{"formula": "an isolated pair of neutral F and W atoms", "case": "lowest electronic state found, head-on collision, by centre-of-mass energy", "xc": "scalar-relativistic CCSD(T)", "remark": "not checked against measurements; lacks spin-orbit coupling, which matters here", "classical turning point at 1 eV [angstrom]": 1.410, "classical turning point at 3 eV [angstrom]": 1.365, "classical turning point at 10 eV [angstrom]": 1.259, "classical turning point at 30 eV [angstrom]": 1.104, "classical turning point at 100 eV [angstrom]": 0.890}
{"formula": "pair of neutral Ba and Tl atoms in vacuum", "case": "b = 0 trajectory on the lowest electronic state found, as a function of relative translational energy", "xc": "scalar-relativistic LDA", "remark": "not checked against measurements; lacks spin-orbit coupling, which matters here", "classical turning point at 1 eV [angstrom]": 2.410, "classical turning point at 3 eV [angstrom]": 2.233, "classical turning point at 10 eV [angstrom]": 1.940, "classical turning point at 30 eV [angstrom]": 1.640, "classical turning point at 100 eV [angstrom]": 1.315}
{"formula": "pair of neutral Ru and Ag atoms in vacuum", "case": "b = 0 trajectory on the lowest electronic state found, as a function of relative translational energy", "xc": "scalar-relativistic Hartree-Fock", "remark": "not checked against measurements", "classical turning point at 1 eV [angstrom]": 2.248, "classical turning point at 3 eV [angstrom]": 2.050, "classical turning point at 10 eV [angstrom]": 1.771, "classical turning point at 30 eV [angstrom]": 1.480, "classical turning point at 100 eV [angstrom]": 1.172, "classical turning point at 300 eV [angstrom]": 0.925}
{"formula": "pair of neutral Ga and Sn atoms in vacuum", "case": "b = 0 trajectory on the lowest electronic state found, as a function of relative translational energy", "xc": "scalar-relativistic Hartree-Fock", "remark": "not checked against measurements", "classical turning point at 1 eV [angstrom]": 2.081, "classical turning point at 3 eV [angstrom]": 1.937, "classical turning point at 10 eV [angstrom]": 1.679, "classical turning point at 30 eV [angstrom]": 1.401, "classical turning point at 100 eV [angstrom]": 1.121, "classical turning point at 300 eV [angstrom]": 0.889}
{"formula": "an isolated pair of neutral N and Ir atoms", "case": "lowest electronic state found, head-on collision, by centre-of-mass energy", "xc": "scalar-relativistic ωB97M-V", "remark": "not checked against measurements; lacks spin-orbit coupling, which matters here", "classical turning point at 1 eV [angstrom]": 1.281, "classical turning point at 3 eV [angstrom]": 1.247, "classical turning point at 10 eV [angstrom]": 1.165, "classical turning point at 30 eV [angstrom]": 1.036, "classical turning point at 100 eV [angstrom]": 0.849}
{"formula": "pair of neutral O and Ag atoms in vacuum", "case": "b = 0 trajectory on the lowest electronic state found, as a function of relative translational energy", "xc": "scalar-relativistic MP2", "remark": "not checked against measurements", "classical turning point at 1 eV [angstrom]": 1.537, "classical turning point at 3 eV [angstrom]": 1.450, "classical turning point at 10 eV [angstrom]": 1.288, "classical turning point at 30 eV [angstrom]": 1.099, "classical turning point at 100 eV [angstrom]": 0.861, "classical turning point at 300 eV [angstrom]": 0.655}
{"formula": "pair of neutral Zn and I atoms in vacuum", "case": "b = 0 trajectory on the lowest electronic state found, as a function of relative translational energy", "xc": "scalar-relativistic ωB97M-V", "remark": "not checked against measurements", "classical turning point at 1000 eV [angstrom]": 0.645, "classical turning point at 3000 eV [angstrom]": 0.4604}
{"formula": "an isolated pair of neutral Ar and Mo atoms", "case": "lowest electronic state found, head-on collision, by centre-of-mass energy", "xc": "scalar-relativistic Hartree-Fock", "remark": "not checked against measurements", "classical turning point at 1000 eV [angstrom]": 0.558, "classical turning point at 3000 eV [angstrom]": 0.3813}
{"formula": "an isolated pair of neutral Cl and Ni atoms", "case": "lowest electronic state found, head-on collision, by centre-of-mass energy", "xc": "scalar-relativistic Hartree-Fock", "remark": "not checked against measurements", "classical turning point at 1 eV [angstrom]": 1.689, "classical turning point at 3 eV [angstrom]": 1.613, "classical turning point at 10 eV [angstrom]": 1.417, "classical turning point at 30 eV [angstrom]": 1.175, "classical turning point at 100 eV [angstrom]": 0.893, "classical turning point at 300 eV [angstrom]": 0.689}
{"formula": "an isolated pair of neutral F and Rb atoms", "case": "lowest electronic state found, head-on collision, by centre-of-mass energy", "xc": "scalar-relativistic PBE0", "remark": "not checked against measurements", "classical turning point at 1 eV [angstrom]": 1.551, "classical turning point at 3 eV [angstrom]": 1.483, "classical turning point at 10 eV [angstrom]": 1.323, "classical turning point at 30 eV [angstrom]": 1.103, "classical turning point at 100 eV [angstrom]": 0.863, "classical turning point at 300 eV [angstrom]": 0.658}
{"formula": "an isolated pair of neutral Si and Br atoms", "case": "lowest electronic state found, head-on collision, by centre-of-mass energy", "xc": "scalar-relativistic r²SCAN", "remark": "not checked against measurements", "classical turning point at 1 eV [angstrom]": 1.676, "classical turning point at 3 eV [angstrom]": 1.613, "classical turning point at 10 eV [angstrom]": 1.470, "classical turning point at 30 eV [angstrom]": 1.267, "classical turning point at 100 eV [angstrom]": 0.979, "classical turning point at 300 eV [angstrom]": 0.722}
{"formula": "an isolated pair of neutral Sb and Ir atoms", "case": "lowest electronic state found, head-on collision, by centre-of-mass energy", "xc": "scalar-relativistic LDA", "remark": "not checked against measurements; lacks spin-orbit coupling, which matters here", "classical turning point at 1 eV [angstrom]": 1.820, "classical turning point at 3 eV [angstrom]": 1.772, "classical turning point at 10 eV [angstrom]": 1.662, "classical turning point at 30 eV [angstrom]": 1.493, "classical turning point at 100 eV [angstrom]": 1.250, "classical turning point at 300 eV [angstrom]": 1.004}
{"formula": "an isolated pair of neutral Ar atoms", "case": "lowest electronic state found, head-on collision, by centre-of-mass energy", "xc": "scalar-relativistic ωB97M-V", "remark": "the same calculation in r2SCAN missed its lab check on noble gases' repulsion below 80 eV", "classical turning point at 1000 eV [angstrom]": 0.4557, "classical turning point at 3000 eV [angstrom]": 0.2936}
{"formula": "an isolated pair of neutral C and Na atoms", "case": "lowest electronic state found, head-on collision, by centre-of-mass energy", "xc": "scalar-relativistic LDA", "remark": "not checked against measurements", "classical turning point at 1 eV [angstrom]": 1.525, "classical turning point at 3 eV [angstrom]": 1.417, "classical turning point at 10 eV [angstrom]": 1.149, "classical turning point at 30 eV [angstrom]": 0.863, "classical turning point at 100 eV [angstrom]": 0.616, "classical turning point at 300 eV [angstrom]": 0.4331}
{"formula": "pair of neutral As and Kr atoms in vacuum", "case": "b = 0 trajectory on the lowest electronic state found, as a function of relative translational energy", "xc": "scalar-relativistic LDA", "remark": "not checked against measurements", "classical turning point at 1 eV [angstrom]": 2.433, "classical turning point at 3 eV [angstrom]": 1.990, "classical turning point at 10 eV [angstrom]": 1.674, "classical turning point at 30 eV [angstrom]": 1.398, "classical turning point at 100 eV [angstrom]": 1.094, "classical turning point at 300 eV [angstrom]": 0.834}
{"formula": "pair of neutral Sc and La atoms in vacuum", "case": "b = 0 trajectory on the lowest electronic state found, as a function of relative translational energy", "xc": "scalar-relativistic r²SCAN", "remark": "not checked against measurements; r2SCAN's free La atom has a configuration that isn't the lowest in CCSD(T)", "classical turning point at 1 eV [angstrom]": 1.972, "classical turning point at 3 eV [angstrom]": 1.867, "classical turning point at 10 eV [angstrom]": 1.665, "classical turning point at 30 eV [angstrom]": 1.418, "classical turning point at 100 eV [angstrom]": 1.123}
{"formula": "pair of neutral Ca and Sb atoms in vacuum", "case": "b = 0 trajectory on the lowest electronic state found, as a function of relative translational energy", "xc": "scalar-relativistic CCSD(T)", "remark": "not checked against measurements", "classical turning point at 1 eV [angstrom]": 2.299, "classical turning point at 3 eV [angstrom]": 2.103, "classical turning point at 10 eV [angstrom]": 1.777, "classical turning point at 30 eV [angstrom]": 1.469, "classical turning point at 100 eV [angstrom]": 1.147, "classical turning point at 300 eV [angstrom]": 0.857}
{"formula": "pair of neutral B and Cs atoms in vacuum", "case": "b = 0 trajectory on the lowest electronic state found, as a function of relative translational energy", "xc": "scalar-relativistic CCSD(T)", "remark": "not checked against measurements", "classical turning point at 3000 eV [angstrom]": 0.2602}
{"formula": "pair of neutral Ru and Pb atoms in vacuum", "case": "b = 0 trajectory on the lowest electronic state found, as a function of relative translational energy", "xc": "scalar-relativistic MP2", "remark": "not checked against measurements; lacks spin-orbit coupling, which matters here; less sure, as one determinant describes the pair poorly", "classical turning point at 30 eV [angstrom]": 1.520}
{"formula": "pair of neutral K and Hf atoms in vacuum", "case": "b = 0 trajectory on the lowest electronic state found, as a function of relative translational energy", "xc": "scalar-relativistic ωB97M-V", "remark": "not checked against measurements", "classical turning point at 300 eV [angstrom]": 0.837, "classical turning point at 1000 eV [angstrom]": 0.599, "classical turning point at 3000 eV [angstrom]": 0.4263}
{"formula": "pair of neutral Rb and Sr atoms in vacuum", "case": "b = 0 trajectory on the lowest electronic state found, as a function of relative translational energy", "xc": "scalar-relativistic Hartree-Fock", "remark": "not checked against measurements", "classical turning point at 1 eV [angstrom]": 3.309, "classical turning point at 3 eV [angstrom]": 2.583, "classical turning point at 10 eV [angstrom]": 2.007, "classical turning point at 30 eV [angstrom]": 1.605, "classical turning point at 100 eV [angstrom]": 1.216, "classical turning point at 300 eV [angstrom]": 0.905}
{"formula": "pair of neutral Zn and Ta atoms in vacuum", "case": "b = 0 trajectory on the lowest electronic state found, as a function of relative translational energy", "xc": "scalar-relativistic Hartree-Fock", "remark": "not checked against measurements", "classical turning point at 300 eV [angstrom]": 0.869, "classical turning point at 1000 eV [angstrom]": 0.653, "classical turning point at 3000 eV [angstrom]": 0.4783}
{"formula": "pair of neutral Cl and Os atoms in vacuum", "case": "b = 0 trajectory on the lowest electronic state found, as a function of relative translational energy", "xc": "scalar-relativistic PBE0", "remark": "not checked against measurements", "classical turning point at 300 eV [angstrom]": 0.829, "classical turning point at 1000 eV [angstrom]": 0.595, "classical turning point at 3000 eV [angstrom]": 0.4209}
{"formula": "pair of neutral Si and Mo atoms in vacuum", "case": "b = 0 trajectory on the lowest electronic state found, as a function of relative translational energy", "xc": "scalar-relativistic CCSD(T)", "remark": "not checked against measurements", "classical turning point at 1 eV [angstrom]": 1.760, "classical turning point at 3 eV [angstrom]": 1.670, "classical turning point at 10 eV [angstrom]": 1.493, "classical turning point at 100 eV [angstrom]": 1.011, "classical turning point at 300 eV [angstrom]": 0.760, "classical turning point at 1000 eV [angstrom]": 0.520}